Simulation summary

crystal, symmetry, system, theory, remark, surface energy [J m⁻²]
tetragonal Ca1 Nb1 Rh2, P4/mmm, "(110) surface, 11.1 Å thick film", r2SCAN meta-GGA, -, 1.36
tetragonal Ir1 O6 Sc2, P4_2/mnm, "(001) surface, 14.0 Å thick film", HSEsol+SOC, doubtful: it includes the strain energy of another functional's geometry, 1.57
tetragonal Au1 Pd1 Zr4, P4/mmm, "(110) surface, 7.0 Å thick film", r2SCAN meta-GGA, -, 1.86
CoNiAl3, Imm2, "(010) surface, 5.5 Å film", DFT (PBEsol), -, 2.00
Ti2IrGe2, P4/mnc, "(100) surface, 12.8 Å film", SOGGA, doubtful: it includes the strain energy of another functional's geometry, 1.88
tetragonal Cr1 N3 Ti1 Zr1, I4mm, "(110) surface, 6.5 Å thick film", r2SCAN meta-GGA, -, 1.22
tetragonal Ca1 Ge2 Pt4, P4_2/mnm, "(001) surface, 7.9 Å thick film", MACE-MPA-0 (machine-learned potential), -, 1.31
monoclinic Pt6 Rh2 Ru1, C2/m, "(010) surface, 5.8 Å thick film", MACE-MPA-0 (machine-learned potential), -, 2.11